Simulation summary

## Zr2CO (space group P4mm)
DFT-HSE06 results
remark: doubtful: it includes the strain energy of another functional's geometry
E_f: -1.79 eV per atom

## SrPdPt2O6 (space group Cmmm, #65)
GAM results
E_f: -0.75 eV per atom

## Sc2ZrGa (space group P4/mmm, #123)
SevenNet-l3i5 (machine-learned potential) results
E_f: -0.29 eV per atom

## KSnClI2 (space group P21/m)
rVV10 results
E_f: -1.39 eV per atom

## Mn2Pd3Cu (space group P4/mmm, #123)
WC results
remark: doubtful: it includes the strain energy of another functional's geometry
E_f: -0.22 eV per atom

## InGaAl2P4 (space group P-4m2, #115)
PBEsol+D3 results
E_f: -0.43 eV per atom

## HfTaNb (space group I4mm, #107)
r²SCAN-L results
E_f: 0.06 eV per atom

## K2AcLaTe4 (space group P2/m, #10)
SOGGA results
E_f: -1.39 eV per atom

## SrCaAuP (space group F-43m, #216)
PET-OMAD-S (machine-learned potential) results
E_f: -0.90 eV per atom

## Ni4SiGe (space group Imma, #74)
DFT-HSE06 results
E_f: -0.41 eV per atom

## CdSi (space group Cmcm, #63)
DFT-PBEsol results
E_f: 0.27 eV per atom

## In3Ga2Al2Sb7 (space group I-4m2, #119)
DFT-r2SCAN results
E_f: -0.23 eV per atom